Simulation summary

α-cristobalite SiO2 cut along the (101) plane and hydroxylated to 4.9 Q³ Si–OH groups per nm², etch step (*O)3Si(SH) + H2O(g) → (*O)3Si(OH) + H2S(g) (H2O replacing SH), cell area 1.63 nm² / r²SCAN+rVV10 (remark: charges from the smooth valence density) / Bader charge of the reacting Si atom at the transition state: 3.20 e / Bader charge of the reacting S atom at the transition state: -0.56 e / Bader charge of the reacting O atom at the transition state: -1.47 e / Bader charge of the reacting H atom at the transition state: 0.63 e